Calculated properties

Q: What does DFT (PBE) give for the MnP-type nickel monosilicide (001) surface (Pnma) (thickness t = 8.3 Å)?
A: The density of states N(E) averaged over approximately EF ± 0.2 eV is 0.441 states/eV per atom.

Q: What does DFT (PBE) give for the Ga2 Nb1 Sc1 (110) surface (P4/mmm) (thickness t = 8.2 Å)?
A: The density of states N(E) averaged over approximately EF ± 0.2 eV is 0.766 states/eV per atom.

Task: estimate the DFT (PBE) result for the Ge1 Si1 Ta1 (010) surface (Fdd2) (thickness t = 6.5 Å).
Answer: density of states N(E) averaged over approximately EF ± 0.2 eV 0.692 states/eV per atom

Task: estimate the DFT (r2SCAN) result for the (100) surface of Zr2Au (I4/mmm) (6.6 Å film).
Answer: density of states N(E) averaged over approximately EF ± 0.2 eV 1.067 states/eV per atom